Computed values

| crystal | space group | functional | shear modulus (Hill average) [GPa] | Young's modulus (Hill average) [GPa] | elastic constant C11 [GPa] | elastic constant C12 [GPa] | elastic constant C44 [GPa] | Poisson's ratio (Hill average) |
|---|---|---|---|---|---|---|---|---|
| WV2 | Fd-3m | PET-OMAD-S (machine-learned potential) | 83.24 | 222.8 | 353.2 | 168.1 | 77.57 | 0.338 |